Calculated properties

CuBrI (Cmc21), at 4 GPa by rev-vdW-DF2 => N(E) within ~0.2 eV of EF 1.346 states/eV per atom
orthorhombic MoP₂ (Cmc2₁) by DFT-LDA => N(E) within ~0.2 eV of EF 0.163 states/eV per atom
orthorhombic LaBi₂ (Cmcm) by GGA-PBEsol => cell volume per atom 30.8 Å3/atom
orthorhombic BaPb₄S₅ (Immm) by SOGGA => calculated bandgap 0.98 eV